Formula  Symmetry  System  Theory  Remark  Density of states within about 0.2 eV of the Fermi level [states/eV per atom]
tetragonal Ag4Zn3  I4/mmm, no. 139  (1 0 0) slab, thickness t = 4.6 Å  GGA-PBEsol  doubtful  0.378
tetragonal MgY2Au  P4/mmm, no. 123  (1 1 0) slab, thickness t = 5.2 Å  r2SCAN+D3(BJ)-ATM  -  1.158